{"compound": "Ti3SnN", "space_group": "P4/mmm", "method": "DFT-PBEsol", "bulk modulus K [GPa]": 167}
{"compound": "Ni₂Sc₆Si", "space_group": "#71", "method": "DFT-PBEsol", "bulk modulus K [GPa]": 84}
{"compound": "Al2TeS2", "space_group": "I41md", "method": "DFT-r2SCAN", "bulk modulus K [GPa]": 31}
{"compound": "NbSiO₄", "space_group": "#141", "method": "DFT-r2SCAN", "bulk modulus K [GPa]": 218}
{"compound": "VOsTe₃", "space_group": "#11", "method": "r²SCAN+rVV10", "bulk modulus K [GPa]": 36}
{"compound": "PbZr₂C MAX phase", "method": "DFT-r2SCAN", "bulk modulus K [GPa]": 125}
{"compound": "BaCu₄VO₁₇P₄", "space_group": "#90", "method": "r²SCAN+U+rVV10", "bulk modulus K [GPa]": 85}
{"compound": "Sc3RhC4", "space_group": "C2/m", "method": "DFT-r2SCAN", "bulk modulus K [GPa]": 190}